Task: estimate the r2SCAN+rVV10 result for Pb4HgTe5 (I4/m).
Answer: mass density 8.42 g cm⁻³, decomposition energy (negative if stable) 48 meV atom⁻¹, E_coh per atom 2.94 eV/atom and Fermi-level density of states 0.09 per eV per atom